Computed values

Pb(001) bonded to Sn-terminated 211 MAX-structured Zr$_2$SnC(0001); r2SCAN+rVV10; work of separation: 1.26 J/m²; work of adhesion (at most twice the metal's surface energy): 0.93 J/m²; contact angle: 0 degrees; spacing: 2.75 Å
trigonal GeO$_2$(10-10)/hexagonal WN(0001) stack; r2SCAN+rVV10 (remark: this method missed its lab check); static permittivity of the film along the normal: 6.43